First-principles data

Compound  Case  Method  Remark  Result
(-111)-oriented monoclinic HfO2 after surface hydroxylation (2.3 × 10¹⁴ terminal and 2.3 × 10¹⁴ bridging OH groups/cm²)  surface O atom (bonded to 3 Hf; 3.2 Å below the surface's top heavy atom; one of 3 alike)  r2SCAN ΔSCF on r2SCAN+rVV10 geometries  its lab check passed, but had no case like this  O 1s ionization potential (IP, relative to vacuum, aligned to one experimental line) 535.19 eV; O 1s binding energy shift relative to the substrate peak -0.01 eV; O 1s XPS shift due to initial-state effects, measured from the substrate's own peak -0.11 eV; final-state component of the O 1s CLS (referenced to the substrate line) 0.10 eV
hydroxylated monoclinic ZrO2(-111) surface (4.5 bridging OH/nm²)  surface O atom (bonded to 2 H and Zr; donating an H bond to O; 0.9 Å above the adsorbate-free surface's top heavy atom) beside reacted hexafluoroacetylacetone (enol) (split into C5HF6O2 (on Zr) and H (on O)), surface coverage 0.75 nm⁻²  HSE06 ΔSCF on r2SCAN+rVV10 geometries  its lab check passed, but had no case like this; other products may be lower  O 1s XPS peak position on a binding-energy scale zeroed at the adsorbate-free surface's vacuum level and calibrated with one measured line 538.83 eV; O 1s binding energy shift relative to the substrate peak 4.20 eV
amorphous SiO2 bearing 4.1 OH groups per square nanometer  O atom (in C7H8OSi; bonded to C and Si; accepting an H bond from O) of the adsorbed product of the step O-H* + O-SiPh(OMe)2* → (O)2SiPh(OMe)* + MeOH (earlier: SiPh(OMe)3 binds at O-H and loses OMe as MeOH), surface coverage 0.69 nm⁻²  PBEsol ΔSCF on r2SCAN+rVV10 geometries  its lab check passed, but had no case like this; one small patch, and a learned potential made the glass; the surface is metastable, as it has a lower form; the product may have lower forms  O 1s XPS peak position on a binding-energy scale zeroed at the adsorbate-free surface's vacuum level and calibrated with one measured line 538.41 eV; O 1s binding energy shift relative to the substrate peak 0.25 eV
a-HfO2/a-SiO2 between TiN(001) electrodes with 1.7 extra O atoms per nm²  O atom (bonded to 1 Si at 1.62 Å and 1 Ti at 1.84 Å with an angle of 133°; 2.0 Å into the amorphous SiO2 from the electrode's outer plane) in a stack  PBEsol ΔSCF on r2SCAN geometries  atoms' shifts narrowly missed their lab check; one small model of the interface; the oxide's binding energies are probably too high  O 1s binding energy relative to the Fermi level, calibrated to one measured line 530.35 eV
amorphous Al2O3 bearing 7.2 OH groups per square nanometer  surface O atom (bonded to H and Al, and to Al of the adsorbate; 0.1 Å below the adsorbate-free surface's top heavy atom) beside intact adsorbed AlCl3, surface coverage 0.90 nm⁻²  r2SCAN ΔSCF on r2SCAN+rVV10 geometries  its lab check passed, but had no case like this; one small patch, and a learned potential made the glass; the surface is metastable, as it has a lower form; a bond of the surface opens  O 1s XPS peak position on a binding-energy scale zeroed at the adsorbate-free surface's vacuum level and calibrated with one measured line 538.40 eV; O 1s binding energy shift relative to the substrate peak 2.37 eV; O 1s XPS shift due to initial-state effects, measured from the substrate's own peak 1.44 eV; final-state component of the O 1s CLS (referenced to the substrate line) 0.93 eV
clean (110)-oriented RuAl surface  O atom (in C6H15O3Si; bonded to C and Si, and to Ru of the surface) of reacted Si(OEt)4 (split into C6H15O3Si (on Al and Ru) and C2H5O (on Al and Ru)), surface coverage 1.00 nm⁻²  PBEsol ΔSCF on r2SCAN+rVV10 geometries  its lab check passed, but had no case like this; other products may be lower  O 1s binding energy (referenced to the Fermi level, calibrated to one measured line) 532.32 eV
Ir(111), with a quarter layer of O in fcc hollows (2×2)  O atom (bonded to H and C, and to Ir of the surface; donating an H bond to O) of intact adsorbed iPrOH, coverage 0.98 per nm²  r2SCAN ΔSCF on r2SCAN+rVV10 geometries  -  O 1s binding energy (referenced to the Fermi level, calibrated to one measured line) 532.68 eV
bare W(110)  O atom (bonded to C, and to 2 W of the surface; one of 2 alike) of intact adsorbed tricarbonyl(2,3-dimethylbutadiene)ruthenium, coverage 0.88 per nm²  PBEsol ΔSCF on r2SCAN+rVV10 geometries  its lab check passed, but had no case like this; at best metastable, as a reacted form is lower  O 1s binding energy (referenced to the Fermi level, calibrated to one measured line) 531.61 eV
adsorbate-free Ru(0001)  O atom (in C8H8O2Ru; bonded to C, and to Ru of the surface; one of 2 alike) of reacted tricarbonyl(1,3-cyclohexadiene)ruthenium (split into C8H8O2Ru (on Ru) and CO (on Ru)), surface coverage 0.99 nm⁻²  r2SCAN ΔSCF on r2SCAN+rVV10 geometries  its lab check passed, but had no case like this; other products may be lower  O 1s binding energy (referenced to the Fermi level, calibrated to one measured line) 530.70 eV
amorphous InGaZnO4 bearing 6.9 OH groups per square nanometer  surface O atom (bonded to Zn and Ga, and to Al of the adsorbate; 0.4 Å below the adsorbate-free surface's top heavy atom) beside intact adsorbed AlMe2(OiPr), surface coverage 0.86 nm⁻²  PBEsol ΔSCF on r2SCAN+rVV10 geometries  its lab check passed, but had no case like this; one small patch, and a learned potential made the glass; the surface is metastable, as it has a lower form; a bond of the surface opens  O 1s XPS peak position on a binding-energy scale zeroed at the adsorbate-free surface's vacuum level and calibrated with one measured line 535.21 eV; O 1s binding energy shift relative to the substrate peak 0.56 eV
hydroxylated (010) face of beta-Ga2O3 bearing 5.8 terminal and 5.8 bridging OH groups per square nanometer  -  HSE06 ΔSCF on r2SCAN+rVV10 geometries  its lab check passed, but had no case like this  O 1s core ionization energy at an interior site around 6 Å deep (from the vacuum level, calibrated to one experimental peak) 535.76 eV
gaseous trimethoxy(phenyl)silane (SiPh(OMe)3)  O atom (bonded to C and Si; one of 3 alike), isolated molecule  RPBE ΔSCF on r2SCAN+rVV10 geometries  -  O 1s ionization potential (IP, relative to vacuum, aligned to one experimental line) 537.69 eV; O 1s chemical shift referenced to the oxygen atom bonded to 2 H in the free H2O molecule -2.21 eV
bare C54-TiSi2(001)  O atom (bonded to H and C, and to Ti of the surface) of intact adsorbed acetic acid, coverage 0.64 per nm²  r2SCAN ΔSCF on r2SCAN+rVV10 geometries  its lab check passed, but had no case like this; the thin slab distorts; the surface is metastable, as it has a lower form  O 1s binding energy (referenced to the Fermi level, calibrated to one measured line) 533.90 eV
Ti3AlC–monoclinic HfO2–Ti3AlC junction with all three layers (001)-oriented  O atom (bonded to 4 Hf at 2.06 to 2.33 Å; 3.9 Å into the monoclinic HfO2(001) from the electrode's outer plane) in a stack  r2SCAN ΔSCF  atoms' shifts narrowly missed their lab check; one small model of the interface; the stack's own moments are left out; the oxide's binding energies are probably too high  O 1s binding energy relative to the Fermi level, calibrated to one measured line 531.88 eV
dimerized Si(100) (2×1) with a monolayer of H, one on each dimer atom  O atom (in O3Ru; bonded to Ru, and to 2 Si of the surface; one of 2 alike) of reacted RuO4 (split into O2Ru (on Si) and 2 × O (on Si)), surface coverage 0.85 nm⁻²  r2SCAN ΔSCF on r2SCAN+rVV10 geometries  its lab check passed, but had no case like this; other products may be lower  O 1s XPS peak position on a binding-energy scale zeroed at the adsorbate-free surface's vacuum level and calibrated with one measured line 536.28 eV
Mo(110)/a-Al2O3/Mo(110) stack with 6.2 extra O atoms per nm²  O atom (bonded to 1 Al at 1.83 Å and 4 Mo at 2.21 to 2.54 Å; 1.2 Å outside the electrode's outer plane) in a stack  LAK ΔSCF on r2SCAN geometries  atoms' shifts narrowly missed their lab check; one small model of the interface; the stack has a lower, rebuilt form; the oxide's binding energies are probably too high  O 1s binding energy relative to the Fermi level, calibrated to one measured line 530.76 eV